Computed values

compound & symmetry & case & theory & B_0 [GPa] \\
\hline
Sc4Sb2AsP & P-3m1 & - & PBEsol & 84 \\
PdPt2Al & P4/mmm & - & r2SCAN & 226 \\
Al4Te3Se3 & Cm & - & MACE-MPA-0 (machine-learned potential) & 27 \\
GdPdGe & P-62m & - & PBEsol & 111 \\
IrPtGe2Si2 & R-3m & - & MACE-MPA-0 (machine-learned potential) & 153 \\
Ta3C & Cmcm & - & PET-OMat-S (machine-learned potential) & 235 \\
Co3CuO & Pm-3m & - & r2SCAN & 180 \\
NaLuSe2 & R-3m & same cell size and shape as NaGdSe2 & PET-OMat-S (machine-learned potential) & 30 \\